Calculated properties

gaseous Co(CO)(NO)(thf), name: carbonyl(nitrosyl)(tetrahydrofuran)cobalt by r2SCAN-D4//ωB97X-D3(BJ) (remark: not checked against measurements) → vertical IE 6.78 eV, adiabatic ionization energy 6.77 eV, electron affinity (adiabatic, anion in loosely held pieces) 0.66 eV
OH-functionalized amorphous SiO2 (4.1 groups/nm²), reaction O-Si(NCO)3* + H2O → O-Si(NCO)2(OH)* + HNCO (co-reactant's ligand exchange; following O-H* + Si(NCO)4 → O-Si(NCO)3* + HNCO; the grafted Si is bonded to one O of the surface), simulation cell of area 1.45 nm² by transition-state theory on rev-vdW-DF2//r2SCAN+rVV10 (remark: r2SCAN+rVV10 missed its lab check on barriers; a higher saddle may lie on the way; one patch of a glass that a learned potential made) → log10 of the pseudo-first-order rate constant (s⁻¹) for reaction of a free site with the gas at 1 Torr and 100 °C -1.0, log10 of the pseudo-first-order rate constant (s⁻¹) for reaction of a free site with the gas at 1 Torr and 200 °C -0.7, log10 of the pseudo-first-order rate constant (s⁻¹) for reaction of a free site with the gas at 1 Torr and 300 °C -0.5, log10 of the pseudo-first-order rate constant (s⁻¹) for reaction of a free site with the gas at 1 Torr and 400 °C -0.3, log10 k for the surface reaction of the adsorbed reactant (k in s⁻¹, 100 °C) 2.9, log10 k for the surface reaction of the adsorbed reactant (k in s⁻¹, 200 °C) 4.5
GaSb (space group F-43m), recoiling Ga atom, bonded to 4 Sb, 144-atom cell at 0 K, kicked about 3° off [111], 3° from pointing at a bonded neighbour, on a line that passes 0.1 Å from the Sb atom 2.6 Å ahead, one trajectory after a recoil of 14.3 eV by r2SCAN molecular dynamics (remark: the pseudopotentials are a few % off in the closest collision) → time at which the potential energy reaches its maximum 238.4 fs, distance between the recoiling atom and its original site at the time of maximum PE 2.53 angstrom, Ga–Ga distance of closest approach in the simulation cell 2.50 angstrom, minimum Ga–Sb distance reached in the cell 1.75 angstrom, Sb–Sb distance of closest approach in the simulation cell 2.71 angstrom
cassiterite (SnO2), Sn-site Cd, net magnetization 2 μB (q = 0), 1 μB (q = -1) by DFT (r2SCAN) (remark: this method missed its lab check) → E(0/-) - E_VBM 0.39 eV, E_CBM - E(0/-) 1.39 eV
diamond cubic Si (space group Fd-3m), In on Si's site next to interstitial Ni, charge 0, spin 1/2, about Cs symmetry, nucleus: In with 4 Si at 2.48 to 2.68 Å and 1 Ni at 2.53 Å, part of the defect, 2.53 Å from the atom with the most spin by DD-PBE0 on HSE06 geometries (remark: the isotropic part lacks core polarization) → A_iso(¹¹⁵In) -19.7 MHz, ¹¹⁵In dipolar hyperfine coupling T (A∥ = A_iso + 2T) 59.3 MHz
shorted metal-ferroelectric-metal structure of Pca2_1 Hf0.5Zr0.5O2(001) with Ta-terminated TaN(111) as top and bottom electrodes, 8 cation planes thick, ordered alloy, rock-salt TaN strained to fit the film, abrupt single-domain model, polarization counted from cubic fluorite, with 1/2 N added for each outermost cation at its top interface, polarized toward the top interface, at the interface that the polarization points away from by r2SCAN+rVV10 (remark: not checked against measurements; an electrode reconstructed; the film became distorted at an interface) → area-normalised count of contacts from film zirconium to electrode tantalum 13.9 per nm², min. contact length (film Zr to electrode Ta) 2.98 angstrom, average Zr–Ta contact length (Zr in the film, Ta in the electrode) 3.46 angstrom
SiH3CH3(a) → SiH2CH3(a) + H(a) on Si-terminated Mo3Si(110) predosed to a coverage of 11.1 C atoms/nm², A = 1.35 nm² by RPBE//rev-vdW-DF2 (remark: the surface itself rearranges; the layer rearranges into a lower form than its reference; an adsorbed state may be short-lived; it may split as it lands; the layer has a lower arrangement that the search missed; counts from the reactant's rearranged layer; may include a further rebuilding of the surface; the reactant is unbound in this method, so this means little) → transition-state energy relative to the adsorbed reactant 0.64 eV
an O vacancy near the interface of amorphous SiO2 on amorphous InGaZnO4, 6.4 Å into the amorphous InGaZnO4 from interface 1 by HISS (remark: one site in one model; shallow levels aren't counted; the defect moves or rebonds away from this site; a lower structure may be missing) → q for E_VBM ≤ E_F ≤ E_CBM in a-InGaZnO4 2 e